DFT results

When a sheet of BSb is calculated with DFT-PBE, the ionization potential (IP) is 4.6 eV.

We ran rev-vdW-DF2 on a 2D form of CaH$_4$ZnO$_4$ and found that its ionization potential (IP) is 4.4 eV.

When a sheet of MoS2 (on the lattice of MoSe2) is calculated with DFT-PBE, the ionization potential (IP) is 5.7 eV.

When a 2D form of gallium monotelluride (GaTe) is calculated with DFT-r2SCAN, the ionization potential (IP) is 5.5 eV.

When a 2D form of germanium(II) selenide (GeSe) is calculated with DFT-HSE06, the ionization potential (IP) is 4.5 eV.

When a 2D form of MoWS$_2$Se$_2$ is calculated with DFT-PBE, the ionization potential (IP) is 5.5 eV.

We ran DFT-PBE on a 2D form of cadmium dichloride (CdCl$_2$) (in-plane uniaxial ε = +2%, ⊥ shortest lattice translation) and found that its ionization potential (IP) is 8.0 eV.

We ran DFT-r2SCAN on a 2D form of tin(II) oxide (SnO) and found that its ionization potential (IP) is 5.7 eV.

We ran DFT-PBEsol on a 2D form of BiSbSe$_3$ and found that its ionization potential (IP) is 5.7 eV.

When a 2D form of CdGeBr$_6$ is calculated with DFT-PBEsol, the ionization potential (IP) is 6.9 eV.

We ran WC on a 2D form of palladium diselenide (PdSe$_2$) and found that its ionization potential (IP) is 5.4 eV.

We ran DFT-r2SCAN on a sheet of PtSSe (remark: doubtful) and found that its ionization potential (IP) is 6.6 eV.

We ran DFT-PBE on a sheet of WMoS4 (-0.75% uniaxial strain along a shortest lattice vector) and found that its ionization potential (IP) is 5.8 eV.

We ran TPSS on a 2D form of ScGe$_2$SbS$_5$ (isotropic in-plane strain of -2%) (remark: doubtful) and found that its ionization potential (IP) is 6.3 eV.

We ran RPBE+D3+SOC on a 2D form of SnSSe (isotropic in-plane strain of +2%) (remark: doubtful) and found that its ionization potential (IP) is 6.3 eV.

We ran HSE03 on a 2D form of Cd$_2$SSe (remark: doubtful) and found that its ionization potential (IP) is 5.3 eV.

When a 2D slab of In4TeSeS2 is calculated with DFT-PBE (remark: doubtful), the ionization potential (IP) is 5.9 eV.

We ran DFT-PBE on a 2D form of GeSb$_2$SeTe$_3$ (remark: doubtful) and found that its ionization potential (IP) is 5.8 eV.

When a sheet of InS (+0.8% biaxial strain in its plane) is calculated with revTPSS, the ionization potential (IP) is 6.5 eV.

We ran DFT-PBEsol on a 2D form of Bi$_2$ZnTe$_4$ and found that its ionization potential (IP) is 5.1 eV.

We ran DFT-r2SCAN on a 2D form of HfSeTe (isotropic in-plane strain of +1%) and found that its ionization potential (IP) is 5.1 eV.

When a sheet of GeSb2Se4 is calculated with DFT (LDA) (remark: doubtful), the ionization potential (IP) is 4.9 eV.

We ran HSE06@PBE on a 2D form of gallium monoselenide (GaSe) and found that its ionization potential (IP) is 6.3 eV.

When a sheet of GeSb2Te4 is calculated with DFT (LDA) (remark: doubtful), the ionization potential (IP) is 4.7 eV.

We ran DFT-PBEsol on a 2D form of WSSe (remark: doubtful) and found that its ionization potential (IP) is 5.1 eV.

We ran DFT-HSE06 on a 2D form of Ti$_2$Cl$_3$Br$_3$ (remark: doubtful) and found that its ionization potential (IP) is 7.0 eV.

When a sheet of GeS is calculated with DFT (LDA), the ionization potential (IP) is 5.5 eV.

When a 2D form of GaInSe$_3$ is calculated with DFT-PBEsol (remark: doubtful), the ionization potential (IP) is 6.1 eV.

We ran DFT-r2SCAN on a 2D form of Y$_2$Sb$_4$Te$_9$ and found that its ionization potential (IP) is 5.4 eV.

When a 2D form of platinum ditelluride (PtTe$_2$) is calculated with DFT-r2SCAN, the ionization potential (IP) is 4.9 eV.

When a 2D form of MoWSSe$_3$ is calculated with RPBE+SOC (remark: doubtful), the ionization potential (IP) is 4.9 eV.

When a 2D form of MoSSe (isotropic in-plane strain of +3%) is calculated with DFT-r2SCAN (remark: doubtful), the ionization potential (IP) is 5.5 eV.